Calculated properties

La₃LuS₄F₄ (space group Imm2) was studied in HSE06 (remark: doubtful: it includes the strain energy of another functional's geometry), where its formation energy referenced to the P63/mmc phases of LaSF and LuSF equals 19.70 meV atom⁻¹.